First-principles data

Crystal	Case	Functional	Remark	Ground-state Bader charge of C [e]	Bader charge of C with the core hole (hole charge included) [e]	Bader electrons gained by the adsorbate upon core-hole creation (overestimates the charge transfer)
low-cristobalite SiO<sub>2</sub> (101) facet terminated by single silanols at 4.9/nm²	C atom (in CF2O; bonded to 2 F and O, and to O of the surface) of reacted COF2 (turned into CHF2O2 (with OH from the slab, on Si)), coverage 0.61 × 10¹⁴ cm⁻²	r2SCAN on r2SCAN+rVV10 geometries	other products may be lower	2.46	1.25	0.74